First-principles data

monoclinic nickel cadmium telluride Ni3Cd3Te4 (space group Pm) | r²SCAN | DOS within ~0.2 eV of E_F 0.453 states/eV per atom